Computed values

fcc Cu (100) with a cementite-type Cr$_{3}$C (011) overlayer, fit 3 was studied in r2SCAN+rVV10, where its separation work equals 3.85 J m⁻², its shortest nearest-neighbor distance across the interface equals 2.33 Å and its contact potential difference equals 0.269 eV. Within r2SCAN+rVV10, NaCl-type HoN (100) with a MAX-phase Zr$_{2}$InN (0001) overlayer (remark: this method failed a lab check: work of separation) is found to have a separation work of 1.71 J m⁻².